We ran DFT-HSE06 on Pt_{i} in InAl3P4 in P-43m, No. 215 (an ordered alloy) (remark: a lower state may be missing; a charge may not be stable; this method missed its lab check) and found that its most positive stable charge state is 2 e.
We ran r2SCAN with HSE06 band edges on Sc_{Hf} in HfZrO4 in P21, No. 4 (an ordered alloy) (remark: this method missed its lab check) and found that its most positive stable charge state is 1 e and its minimum stable charge state is -1 e.
We ran DD-RSH-CAM on Pb_{Sc} in cubic Sc2O3 in Ia-3, No. 206 (on the 8a site with 6 O neighbours at a mean 2.12 Å) (remark: this method missed its lab check) and found that its most positive stable charge state is 1 e and its minimum stable charge state is -1 e.
When Pd on Ba's site in rhombohedral BaTiO3 in R3m is calculated with r2SCAN with HSE06 band edges, the most positive stable charge state is 2 e and the minimum stable charge state is -2 e.
We ran DD-RSH-CAM on Hf_{Ga} in luzonite Ga3AlAs4 (an ordered alloy) (remark: this method missed its lab check) and found that its most positive stable charge state is 1 e and its minimum stable charge state is 0.00 e.
When Mn_{Ga} in Ga7AlAs8 in F-43m, No. 216 (an ordered alloy, on the 4a site with 4 As neighbours at a mean 2.46 Å) is calculated with DD-RSH-CAM (remark: a further charge may be stable; this method missed its lab check), the most positive stable charge state is 0.00 e and the minimum stable charge state is -1 e.
When Pd_{Mo} in rhombohedral MoS2 is calculated with DFT-HSE06, the most positive stable charge state is 0.00 e.
When Zr_{Ga} in Ga3AlP4 in P-43m, No. 215 (an ordered alloy) is calculated with DD-RSH-CAM (remark: this method missed its lab check), the most positive stable charge state is 1 e.
We ran DD-RSH-CAM on interstitial Ti in MgZn3Se4 in P-43m (an ordered alloy) (remark: a lower state may be missing; a further charge may be stable; this method missed its lab check) and found that its most positive stable charge state is 3 e and its minimum stable charge state is 0.00 e.
We ran r2SCAN with HSE06 band edges on Pt_{Si} in ZrSiO4 in I41/amd, No. 141 and found that its most positive stable charge state is 2 e and its minimum stable charge state is -4 e.
We ran r2SCAN with HSE06 band edges on Dy-site Pd in cubic dysprosium(III) oxide (on the 8a site with 6 O neighbours at a mean 2.28 Å) (remark: a further charge may be stable) and found that its most positive stable charge state is 1 e and its minimum stable charge state is -3 e.
We ran DD-RSH-CAM on Cr on Mg's site in Mg3CdTe4 in P-43m (an ordered alloy) (remark: a charge may not be stable; this method missed its lab check) and found that its most positive stable charge state is 1 e.
When an adatom of Ni on free-standing monolayer WSe2 (2H) under 4% biaxial tension is calculated with DFT-HSE06, the maximum stable charge state is 1 e and the lowest stable charge state is 0.00 e.
When Mo_{Pb} in tetragonal PbTiO3 is calculated with DD-RSH-CAM (remark: a further charge may be stable), the most positive stable charge state is 4 e.
We ran r2SCAN with HSE06 band edges on As_{Zn} in MgZn7Se8 in F-43m, No. 216 (an ordered alloy, on the 4b site with 4 Se neighbours at a mean 2.47 Å) (remark: a charge may not be stable) and found that its most positive stable charge state is 2 e.
When Br_{S} in zinc-blende ZnS is calculated with r2SCAN with HSE06 band edges (remark: this method missed its lab check), the most positive stable charge state is 1 e and the minimum stable charge state is 0.00 e.
When Pd_{Si} in Si2CN4 in Aea2, No. 41 is calculated with DD-RSH-CAM (remark: the carriers may be the host's own; a charge may not be stable), the most positive stable charge state is 2 e.
When Ca_{Bi} in rhombohedral Bi2Se3 is calculated with r2SCAN+rVV10 with HSE06 band edges (remark: this method missed its lab check), the most positive stable charge state is 0.00 e and the minimum stable charge state is -1 e.
We ran DFT-HSE06 on interstitial Cr in B-Nb2O5 in C2/c (remark: a lower state may be missing; a further charge may be stable; this method missed its lab check) and found that its most positive stable charge state is 6 e and its minimum stable charge state is 0.00 e.
We ran DFT-HSE06 on As_{Sn} in ordered inverse spinel Zn2SnO4 in P4122, No. 91 (remark: a further charge may be stable; this method missed its lab check) and found that its most positive stable charge state is 1 e and its minimum stable charge state is 0.00 e.
We ran r2SCAN with HSE06 band edges on K_{Zr} in ferroelectric orthorhombic ZrO2 and found that its most positive stable charge state is 3 e and its minimum stable charge state is -3 e.
When F_{i} in antimonselite (Sb2Se3) is calculated with DD-RSH-CAM (remark: a lower state may be missing; this method missed its lab check), the most positive stable charge state is 1 e and the minimum stable charge state is -1 e.
When Si_{i} in alpha-SnO in P4/nmm, No. 129 is calculated with DD-RSH-CAM (remark: a lower state may be missing; this method missed its lab check), the most positive stable charge state is 2 e and the minimum stable charge state is 0.00 e.
When interstitial Ar in Al7BN8 in Cm (an ordered alloy) is calculated with DFT-HSE06 (remark: the carriers may be the host's own; a lower state may be missing; a charge may not be stable; this method missed its lab check), the most positive stable charge state is 4 e.
When a vanadium atom occupying an Al lattice site in cubic AlSb is calculated with DFT-HSE06 (remark: this method missed its lab check), the most positive stable charge state is 0.00 e and the minimum stable charge state is -1 e.
When Cd on Sr's site in cubic SrTiO3 in Pm-3m is calculated with r2SCAN with HSE06 band edges (remark: the carriers may be the host's own; a charge may not be stable), the most positive stable charge state is 2 e.
We ran r2SCAN with HSE06 band edges on Rh on In's site in wurtzite InN in P63mc (remark: this method missed its lab check) and found that its most positive stable charge state is 2 e and its minimum stable charge state is 0.00 e.
We ran r2SCAN+rVV10 with HSE06 band edges on Pt_{Al} in In3AlAs4 in P-43m, No. 215 (an ordered alloy) (remark: a charge may not be stable) and found that its most positive stable charge state is 2 e.
When Ta_{Al} in InAlP2 in P-4m2, No. 115 is calculated with r2SCAN with HSE06 band edges, the most positive stable charge state is 2 e.
When interstitial Mn in BN in F-43m is calculated with r2SCAN with HSE06 band edges (remark: a lower state may be missing), the most positive stable charge state is 2 e and the minimum stable charge state is -1 e.
When Ru on Ga's site in GaAl3P4 in P-43m (an ordered alloy) is calculated with DD-RSH-CAM, the most positive stable charge state is 1 e.
When Sr_{W} in WO3 in P21/c, No. 14 is calculated with DFT-HSE06, the most positive stable charge state is 4 e and the minimum stable charge state is -4 e.